First-principles data

[BEEF-vdW on rev-vdW-DF2 geometries] Al(111) (clean surface), ordered monolayer of the thiol C11H24S (R-SH → RS* + ½ H2, R = undecyl), molecules packed at 4.84 per nm², 1 to a cell (remark: not checked against measurements): work function of the bare surface = 4.32 eV